Calculated properties

Within LDA, a parallel bilayer of MgCl2 on HfS2 sliding from AbC AbC to AbC BcA stacking (sites lettered from the bottom, anions in capitals, strained to a common lattice) (remark: not checked against measurements) is found to have a peak shear stress τ_max, sliding from the AbC AbC stacking of 316 MPa. Within optB88-vdW//rev-vdW-DF2, the surface reaction HfF4* + SiI3* → HfF3* + SiFI3* on an Si-terminated (210) slab of HfSi (axes b < c < a) (remark: this method puts whole depositions too far uphill; an adsorbate has partly split) is found to have a ΔE_rxn (species adsorbed separately) of 1.02 eV. CH3CHI adsorbed on Ru(0001) precovered with 1.3 dmbd per nm² (1.59 nm² cell, dmbd: 2,3-dimethylbutadiene) was studied in r²SCAN+rVV10//rev-vdW-DF2 (remark: the same calculation in rev-vdW-DF2 missed its lab check on clean surfaces), where its formation energy relative to CH4(g), HI(g) and H2(g) equals 2.10 eV. Erbium on the aluminum site (Er_Al) in Al2MgO4 spinel (with the pure elements as reservoirs) was studied in rev-vdW-DF2 with HSE06 band edges (remark: the guest's 4f shell is frozen; not checked against measurements), where its formation energy for EF in the middle of the band gap equals 1.10 eV and its defect charge state q (EF at midgap) equals 0.00 e. the N_O defect in a-Ga-Zn-O (Ga/Zn = 2/1) (at an O site originally bonded to Ga at 1.83 Å, Ga at 1.84 Å, Zn at 2.02 Å) was studied in HISS (remark: a learned potential made the glass; not checked against measurements, and a related check on crystals missed; one site in one model), where its (-1/+1) thermodynamic transition level below the conduction band edge equals 1.72 eV and its (-1/+1) thermodynamic transition level above the valence band edge equals 2.40 eV. Within r²SCAN with half a core hole, an O atom (neighbours Zn at 1.96 Å (which has 4 O), Zn at 2.00 Å (4 O), Zn at 2.12 Å (5 O), In at 2.23 Å (6 O)) in amorphous indium-zinc oxide (1:2 In:Zn) (defect-free, quenched sample 4, 1 eV broadening, energy scale calibrated to ZnO's measured peak) (remark: not checked against measurements; a learned potential made the glass) is found to have an O K-edge absorption cross section at the 1st of 2 peaks of 1.22 Mb and a maximum cross-section σ_max of O K-edge absorption peak 2 of 2 of 0.95 Mb. A cadmium–gallium defect pair (Cd_Ga–Ga_i) in GaN (charge +1, spin 1/2, about Cs symmetry, nucleus: N with 3 Ga at 1.90 to 1.92 Å and 1 Cd at 2.21 Å, 2.73 Å from the atom with the most spin, mean of 2 alike) was studied in r²SCAN on HSE06 geometries (remark: this charge is never the stable one), where its ¹⁴N quadrupole coupling constant e²qQ/h equals -0.77 MHz and its spin-up minus spin-down electron count in the atom's Voronoi cell equals 0.104 electrons. Al on Ge's site next to Si on Ge's site in α-quartz GeO2 (P3121) (charge +1, spin 1, about C1 symmetry, nucleus: O with 1 Si at 1.60 Å and 1 Ge at 1.76 Å, 5.33 Å from the atom with the most spin) was studied in HSE, where its isotropic ¹⁷O hyperfine constant A_iso equals -1.48 MHz, its ¹⁷O anisotropic hfi parameter (A∥ − a)/2 equals -6.62 MHz, its ¹⁷O nuclear quadrupole coupling e²Qq/h equals -6.24 MHz, its asymmetry of the EFG tensor equals 0.47, its spin-up minus spin-down electron count in the atom's Voronoi cell equals 0.073 electrons and its site-projected net spin of s character (PAW sphere) equals 0.001 electrons. Within r²SCAN+rVV10//rev-vdW-DF2, the elementary step Si3H8* → SiH3SiH2SiH2* + H* on CoSi(100) (Co/Si termination) precovered with 1.9 cyclopentadienyl (Cp) per nm² (1.56 nm² cell) (remark: the same calculation in rev-vdW-DF2 missed its lab check on clean surfaces' barriers; the slab's lower magnetic state isn't used; the clean surface's cell may differ in width; the clean surface's value is doubtful) is found to have a ΔΔE_TS (covered − clean, each vs. gas phase) of 0.43 eV. Within ωB97M-V/SMD//B3LYP-D4, Ti–O bond cleavage in Ti(OH)F2-OTi(OH)3 (a cluster model of TiO2) by H3PO4 in aqueous solution (3 further explicit waters, etchant at 1 mol/L, a path on which the metal first binds the new group) (remark: this method missed its lab check; includes the metal's uptake of water; the metal may hold too few waters; forms with a further bridge, which can be much lower, were left out) is found to have an electronic energy change on forming the reactant complex from the isolated reactants of -110.0 kJ/mol, a TS1 electronic energy relative to the free reactants (Ti-O bond forms) of -102.3 kJ/mol, an electronic energy change from the separated reactants to the first intermediate (metal bearing a new group other than water, bond still intact) of -148.0 kJ/mol, an electronic energy change from the separated reactants to the second transition state, in which a new Ti–O bond is formed of -120.2 kJ/mol, an electronic energy of IM2 (uncleaved, with a new non-water group attached to the metal) relative to the sum of the isolated reactant energies of -147.5 kJ/mol and a ΔE(TS3) vs. separated reactants (2 H transfers) of -86.7 kJ/mol. Within HSE06 on r²SCAN geometries, an O atom (bonded to 4 Zn; 2.79 Å from the defect) at interstitial H (charge -1; as H on metal; nearest metals Zn at 1.6 Å, Zn at 1.9 Å, Zn at 2.1 Å, Zn at 3.0 Å and Zn at 3.1 Å) in amorphous indium-zinc oxide (1:5 In:Zn) (remark: such values missed their lab check; a learned potential made the glass; usually not the lowest form at this charge; the sign means little, as η is near 1) is found to have an electric quadrupole coupling constant C_Q of the O-17 nucleus of 1.77 MHz. Within r²SCAN, Bi on V's site in V2N (P-31m) (rich limits set by the pure elements or spontaneous vacancies, ignoring other compounds) (remark: not checked against measurements) is found to have a dissolution energy of Bi from bulk Bi (V-rich) of 6.85 eV and a dissolution energy of Bi from bulk Bi (N-rich) of 5.21 eV. Within r²SCAN, a Ga atom (bonded to 4 O; 2.62 Å from the defect) (the higher in coupling of 2 such) at interstitial H (charge -1; as H on metal; nearest metals Zn at 1.7 Å, Ga at 1.7 Å, Ga at 2.6 Å, Ga at 2.6 Å and Ga at 3.3 Å) in amorphous Ga-Zn oxide (Ga:Zn = 5:1) (remark: such values missed their lab check; a learned potential made the glass; usually not the lowest form at this charge; the sign means little, as η is near 1) is found to have a NQCC C_Q for Ga-71 of 12.6 MHz and an asymmetry ηQ of the quadrupole coupling tensor of 0.97. A C atom (bonded to 3 H and C; one of 2 alike) of intact adsorbed iPrOH on hydroxylated monoclinic HfO2(001), with 7.6 bridging OH per nm² (coverage 0.95 per nm²) was studied in HSE06 ΔSCF on r²SCAN+rVV10 geometries (remark: not checked against measurements), where its core-level C 1s binding-energy shift relative to C bonded to 3 H and C in gaseous iPrOH, a mean over 2 such atoms equals -0.12 eV. Titanium on the hafnium site (Ti_Hf) in ordered Hf0.5Zr0.5O2 (Pc, #7) (net spin 1 μB at charge -1 and 2 μB at charge -2) was studied in DD-r²SCAN + one-dimensional multiphonon theory with HSE06 coupling (remark: from an extrapolated curve; such values missed their lab check badly, and real capture can be far faster), where its electron capture cross-section σn at 300 K via direct multiphonon emission, defect charge q = -1 before capture equals 9.6e-17 cm². A lanthanum–yttrium defect pair (La_Al–Y_Al) in alpha-Al2O3 (R-3c, #167) (charge +1, spin 1/2, about C1 symmetry, nucleus: La with 10 O at 2.15 to 3.01 Å, part of the defect, 4.1 Å from the atom with the most spin) was studied in HSE (remark: the isotropic part lacks core polarization), where its A_iso(¹³⁹La) equals 51.5 MHz and its ¹³⁹La dipolar hyperfine term A_dip (A∥ = A_iso + 2A_dip) equals 55.0 MHz.